When MgZn4SeTe4 (Imm2) (+2.4% uniaxial strain along [001]) is calculated with DFT-PBE, the distance from Mg to its farthest first-shell neighbor is 2.797 Å and the ⟨ε_⊥⟩ is -0.829 %.

When ordered Mg₀.₅Zn₀.₅F₂ (Cmmm) (-1.6% [010] uniaxial strain) is calculated with DFT (LDA), the distance from Mg to its farthest first-shell neighbor is 1.982 Å and the ⟨ε_⊥⟩ is 0.338 %.

When ordered Mg₀.₂₅Cd₀.₇₅S (Amm2) (-4.5% [001] uniaxial strain) is calculated with DFT-PBE, the distance from Mg to its farthest first-shell neighbor is 2.485 Å and the ⟨ε_⊥⟩ is 1.878 %.

When MgZn₆O₇ (Imm2) ((001) plane strained biaxially by +1%) is calculated with DFT-PBE, the distance from Mg to its farthest first-shell neighbor is 1.992 Å and the out-of-plane strain ε_⊥ for the (001) orientation is -1.515 %.

When Mg5ZnO6 (C2/m) (-2.4% biaxial strain in the (001) plane) is calculated with DFT-PBEsol, the distance from Mg to its farthest first-shell neighbor is 2.152 Å and the out-of-plane strain ε_⊥ for the (001) orientation is 1.756 %.

When ordered Mg₀.₅Zn₀.₅SiN₂ (P2₁) (+0.8% [100] uniaxial strain) is calculated with DFT-PBEsol, the distance from Mg to its farthest first-shell neighbor is 2.113 Å and the ⟨ε_⊥⟩ is -0.200 %.

When MgZn₂O₃ (Imm2) ((001) plane strained biaxially by +1%) is calculated with DFT-PBE, the distance from Mg to its farthest first-shell neighbor is 1.991 Å and the out-of-plane strain ε_⊥ for the (001) orientation is -1.508 %.

We ran DFT-PBE on Mg₂Cd (Cmcm) and found that its distance from Mg to its farthest first-shell neighbor is 3.256 Å.

When MgTiGeO₅ (Amm2) ((010) plane strained biaxially by -1.2%) is calculated with DFT-PBEsol, the distance from Mg to its farthest first-shell neighbor is 2.236 Å and the out-of-plane strain ε_⊥ for the (010) orientation is 1.135 %.

We ran DFT-PBEsol on ordered Mg₀.₅Cd₀.₅S₀.₅Se₀.₅ (Pmm2) and found that its distance from Mg to its farthest first-shell neighbor is 2.559 Å.

We ran DFT-PBEsol on MgCdW2O6 (Pmn21) (-2.4% biaxial strain in the (010) plane) and found that its distance from Mg to its farthest first-shell neighbor is 2.486 Å and its out-of-plane strain ε_⊥ for the (010) orientation is 2.739 %.

We ran DFT-PBE on MgZnO2 (Pmn21) (-0.8% biaxial strain in the (001) plane) and found that its distance from Mg to its farthest first-shell neighbor is 1.991 Å and its out-of-plane strain ε_⊥ for the (001) orientation is 0.772 %.

When MgSnO₂ (P2₁/m) (-1% [010] uniaxial strain) is calculated with DFT-PBEsol, the distance from Mg to its farthest first-shell neighbor is 2.025 Å and the ⟨ε_⊥⟩ is 0.200 %.

We ran DFT-PBE on MgCdZn₄O₆ (Cm) (-0.8% [010] uniaxial strain) and found that its distance from Mg to its farthest first-shell neighbor is 2.010 Å and its ⟨ε_⊥⟩ is 0.271 %.

We ran DFT-r2SCAN on MgCdZnO₃ (P2₁) ((001) plane strained biaxially by -1.5%) and found that its distance from Mg to its farthest first-shell neighbor is 1.980 Å and its out-of-plane strain ε_⊥ for the (001) orientation is 2.301 %.

We ran DFT-r2SCAN on Mg2Cd2SSeTe2 (Pmm2) (-0.5% biaxial strain in the (001) plane) and found that its distance from Mg to its farthest first-shell neighbor is 2.772 Å and its out-of-plane strain ε_⊥ for the (001) orientation is 0.724 %.